DFT results

PNO4 in No. 4 by r2SCAN+rVV10 → net spin moment 0.00 μB per atom
FeNb2O7 in No. 65 by r2SCAN+U+rVV10 → ΔEf -2.33 eV atom⁻¹